| compound | symmetry | system | functional | remark | result |
|---|---|---|---|---|---|
| amorphous SiO2 with 4.1 OH per nm² | - | reaction BuCCH → C6H10(HO)* (in which the surface's Si-O bond parts, with what it took from the surface in brackets; BuCCH = 1-hexyne), 1.45 nm² cell | r2SCAN+rVV10 | not checked against measurements; one patch of a glass that a learned potential made; the slab has a lower form | E(adsorbed products) − E(separated reactants) -0.78 eV |
| polar orthorhombic ZrO2 (space group Pca2₁) | - | (001) film at 0% biaxial strain, uniform polarization reversal through the tetragonal structure | r2SCAN+rVV10 | not checked against measurements | barrier height for polarization switching 44.1 meV per formula unit; half of the polarisation reversal 2P_s along the c-axis 53.7 μC cm⁻² |
| 4H-SiC (P63mc) with Sb on 2.08% of the Si sites (1.0×10²¹ cm⁻³) | - | periodic array of neutral dopants, site beside 4 C (hexagonal), at the undoped r2SCAN lattice, site symmetry 3m, no spin-orbit coupling | HSE06 on r2SCAN geometries | this method missed its lab check; another form is close in energy, and other methods may prefer it | computed band gap change of the undoped host at the same electron concentration in a jellium background -0.034 eV; optical mass of the pristine host at the same free-electron density with compensating jellium 0.416 mₑ; unscreened plasma energy Ep of the undoped host with an equal conduction-electron density on a uniform positive background 1.83 eV |
| amorphous InGaZnO4 (cooled at 270 K/ps) | - | O atom (bonded to 3 In and 1 Ga; to 2 In and 1 Ga without the defect; 2.76 Å from the defect) at an O vacancy holding two H (charge 0; as two H on metals; the missing O was bonded to 2 In, 1 Ga and 1 Zn; nearest metals Ga at 1.8 Å, In at 2.2 Å, In at 2.3 Å, Zn at 2.3 Å and In at 3.6 Å) | DFT (r2SCAN) | not checked against measurements; a learned potential made the glass; with the core hole its sign may differ | initial-state O 1s core-level binding energy shift relative to the O average in the defect-free film -0.38 eV; O 1s binding energy shift without final-state effects, relative to the same atom in the absence of the defect -0.07 eV |
| TiO2:Sn (rutile, 1 Sn_Ti in 8 f.u.) | - | (110) film clamped to the lattice of MoO2, space group Cm | r2SCAN+rVV10 | not checked against measurements | deformation energy vs. the unstressed lattice 215.0 meV per formula unit; mean in-plane stress (positive for tension) -12.1 GPa; in-plane lattice-mismatch strain via basal parameter a (negative if compressive) 5.17 %; strain applied to the film plane via the c lattice parameter (tension positive) -6.78 % |
| amorphous TiO2 surface bearing 4.1 OH groups per nm² | - | reaction O-H* + TiCl4 → O-TiCl3* + HCl at a full inhibitor layer of aniline (bound by aniline + OH* → C6H6N* + H2O; 2.7 per nm²), less one molecule per cell,, 1.46 nm² cell, gas at 10 Pa | transition-state theory on HSE06-D3(BJ)//r2SCAN+rVV10 | not checked against measurements; one patch of a glass that a learned potential made; with estimated vibrations | Arrhenius parameter Ea for the rate constant from the adsorbed state at 250 °C 1.13 eV; log10 of the rate constant from the adsorbed state in s⁻¹ at 250 °C 2.2; log10(k_−1/s⁻¹) for the reverse step at 250 °C 11.1; activation energy from the local Arrhenius slope for gaseous product desorption at 250 °C 0.31 eV; lg(k_des/s⁻¹) for gaseous product desorption, T = 250 °C 12.3; log10 of the reactive sticking coefficient at 250 °C 0.0 |
| antipolar orthorhombic (Pbca) ZrO2 with Y on 12.5% of the cation sites and compensating vacancies on 3.12% of the O sites, with the dopants clustered on neighbouring sites | - | stress-free, Zr28Y4O62 cell | DFT (r2SCAN) | not checked against measurements; the polar phase is strongly distorted | total energy relative to the ferroelectric orthorhombic phase (Pca21) -4.8 meV per formula unit |
| otherwise clean GaN(11-20) | - | reaction H2O(g) + CH3* → OH* + CH4(g) (exchange with a surface group; the molecule's H atom bonds to the surface group's C atom, and the rest of the molecule stays on the surface) at a surface Ga atom, a neighbouring N bears H, 1.14 nm² cell | rev-vdW-DF2//r2SCAN+rVV10 | not checked against measurements; the saddle covers only part of the step | activation energy Ea measured from the adsorbed state 1.29 eV; TS energy relative to isolated reactants -0.16 eV; largest energy rise from any state to any later state along the reaction coordinate, including product desorption 1.29 eV |
| amorphous InGaZnO_x (In/Ga/Zn molar ratio 10/1/1) | - | O atom (bonded to 3 In; 2.96 Å from the defect) at an O vacancy (charge +2; the missing O was bonded to 3 In; nearest metals In at 2.3 Å, In at 2.3 Å, In at 2.5 Å, In at 3.1 Å and In at 3.2 Å) | LAK on r2SCAN geometries | such values missed their lab check; a learned potential made the glass | ¹⁷O quadrupolar coupling constant C_Q 4.07 MHz |
| amorphous In-Zn oxide (In:Zn = 5:1) | - | O atom (bonded to 3 In; 3.79 Å from the defect) at an O vacancy holding one H (charge -1; as H on metal; the missing O was bonded to 3 In; nearest metals In at 1.9 Å, In at 2.0 Å, In at 2.4 Å, In at 2.7 Å and Zn at 4.0 Å) | DFT (r2SCAN) | such values missed their lab check; a learned potential made the glass; the structure isn't a minimum in HSE06; it may ionize in a larger cell; metals trap two of the electrons, and in HSE06 such forms are almost never as stable as charge +1 | ¹⁷O quadrupolar coupling constant C_Q 7.37 MHz; ηQ 0.26 |
| 2H-MoSe2 (P63/mmc) substitutionally doped with niobium to 3.2×10²⁰ cm⁻³ (2% of the molybdenum sites) | - | bulk layered crystal, periodic array of neutral dopants, at the undoped r2SCAN+rVV10 lattice, no spin-orbit coupling | TASK on r2SCAN+rVV10 geometries | the same calculation in HSE06 missed its lab check | computed Eg(doped) − Eg(undoped), taken between host-like band edges -0.027 eV |
| ordered Sc₀.₁₂₅Al₀.₈₇₅N | Cm | substitutional Na on the Sc site, chemically ordered alloy | hybrid DFT (HSE06) | a charge may not be stable | zero-phonon line energy E_ZPL for capture of an electron by the defect with charge -1 3.26 eV; reorganisation energy λ for electron capture by a centre of charge -1 0.73 eV; average vibrational quantum for electron capture by a centre of charge -1 76 meV; lower limit of the Huang-Rhys parameter for electron capture at q = -1 9.6; classical NMP barrier (e⁻ capture, initial charge state -1) 2.17 eV; peak emission energy Eem for electron capture at charge -1 (if radiative) 2.53 eV |